Calculated properties

Within HSE06 on r²SCAN geometries, an In atom (bonded to 5 O and 1 H; to 6 O without the defect; 2.12 Å from the defect) at an O vacancy with one H 3.1 Å away (charge -1; as H on metal; the missing O was bonded to 4 In; the metals nearest to the vacant site are In at 1.7 Å, In at 1.9 Å, In at 2.2 Å, In at 3.1 Å and In at 3.7 Å) in amorphous mixed oxide of indium, gallium and zinc in the atomic proportions 10:1:1 (remark: such values missed their lab check, which had only other elements; a learned potential made the glass; it may ionize in a larger cell; metals trap two of the electrons, and in HSE06 such forms are almost never as stable as charge +1) is found to have a ¹¹⁵In quadrupolar coupling constant C_Q of -164 MHz.